Computed values

Calculations on Au1 Zr3 (space group #123) with r²SCAN yield a density of states within about 0.2 eV of the Fermi level of 0.732 states/eV per atom and a mean Fermi velocity of 2.943 10⁵ m/s. Calculations on platinum (uniaxial [001] strain of -2.4%) with HSE (remark: doubtful: the run may have ended in a false, metastable or unconverged electronic or spin state) yield a density of states within about 0.2 eV of the Fermi level of 1.331 states/eV per atom and a mean Fermi velocity of 5.612 10⁵ m/s.